Q: What does vdW-DF3-opt2 give for Sn1 Te2 (P6_3mc, no. 186) (remark: doubtful)?
A: The N(E) within ~0.2 eV of E_F is 0.589 states/eV per atom.

Q: What does TM give for ZrSi2-type HfGe2 (+2% uniaxial strain along [001])?
A: The N(E) within ~0.2 eV of E_F is 0.295 states/eV per atom.

Task: estimate the PBEsol result for Co1 Nb2 Sb1 (P2_1/m, no. 11).
Answer: N(E) within ~0.2 eV of E_F 0.845 states/eV per atom, near-E_F spin polarization 13.58 %, VRH shear modulus G 61.69 GPa, Hill-averaged Young's modulus 165.1 GPa, maximum atom-resolved spin moment 0.515 Bohr magnetons and ν_VRH 0.338

Task: estimate the PBEsol result for Au3 Co3 Fe1 (Cm, no. 8) (-3% uniaxial strain along [100]).
Answer: N(E) within ~0.2 eV of E_F 0.832 states/eV per atom, near-E_F spin polarization -60.31 %, maximum atom-resolved spin moment 2.727 Bohr magnetons, strain energy per atom 2.914 meV per atom and longitudinal stress in uniaxial tension (+) or compression (−) -2.083 GPa

Task: estimate the SCAN result for InAs (P63/mmc).
Answer: N(E) within ~0.2 eV of E_F 0.364 states/eV per atom and mean Fermi velocity ⟨v_F⟩ 7.385 10⁵ m/s

Task: estimate the r2SCAN result for La2PdCu (P4/mmm).
Answer: N(E) within ~0.2 eV of E_F 0.847 states/eV per atom, mean Fermi velocity ⟨v_F⟩ 4.445 10⁵ m/s, VRH shear modulus G 16.79 GPa, Hill-averaged Young's modulus 46.30 GPa, second-order elastic constant C11 93.83 GPa and second-order elastic constant C12 51.84 GPa

Q: What does SOGGA11 give for Mo1 Nb2 Ni1 (Fm-3m, no. 225)?
A: The N(E) within ~0.2 eV of E_F is 1.204 states/eV per atom, the mean Fermi velocity ⟨v_F⟩ is 3.221 10⁵ m/s, the VRH shear modulus G is 48.74 GPa, the Hill-averaged Young's modulus is 134.2 GPa, the second-order elastic constant C11 is 233.0 GPa and the second-order elastic constant C12 is 155.3 GPa.

Q: What does PBEsol give for rocksalt HfN?
A: The N(E) within ~0.2 eV of E_F is 0.299 states/eV per atom and the mean Fermi velocity ⟨v_F⟩ is 11.04 10⁵ m/s.

Q: What does PBEsol give for NbAu (P4/mmm) (+2% biaxial strain in the (001) plane, other dimensions held)?
A: The N(E) within ~0.2 eV of E_F is 0.865 states/eV per atom, the mean Fermi velocity ⟨v_F⟩ is 5.211 10⁵ m/s, the strain energy per atom is 15.33 meV per atom and the mean in-plane stress (negative in compression) is 7.244 GPa.

Q: What does r2SCAN give for In1 La1 Zn1 (P6_3mc, no. 186)?
A: The N(E) within ~0.2 eV of E_F is 0.130 states/eV per atom.

Task: estimate the PBEsol result for C2 Se1 Sn1 Ta4 (P-6m2, no. 187).
Answer: N(E) within ~0.2 eV of E_F 0.356 states/eV per atom

Q: What does SCAN give for Ge1 Pd2 (P6_3/mmc, no. 194)?
A: The N(E) within ~0.2 eV of E_F is 0.488 states/eV per atom.